Compound	Space group	System	Method	Result
cubic scandium(III) oxide	Ia-3	pair made of a Mg atom occupying a Sc lattice site and a Si atom occupying a Sc lattice site (MgSc–SiSc)	hybrid DFT (HSE06)	(2+/+) defect level above the top of the valence band 0.71 eV; (2+/+) defect level below the bottom of the conduction band 4.99 eV; (+/0) defect level above the top of the valence band 1.05 eV; (+/0) defect level below the bottom of the conduction band 4.64 eV; (0/2-) defect level above the top of the valence band 5.25 eV; (0/2-) defect level below the bottom of the conduction band 0.44 eV
Mg4B6O13	I-43m	-	DFT (r2SCAN)	volume per atom 9.1 Å³ per atom